* Pd6Sn2S [P-62m]: r2SCAN meta-GGA reflectance (450 nm) 50 %, reflectance (550 nm) 56 %, reflectance (633 nm) 57 %, reflectance (650 nm) 59 %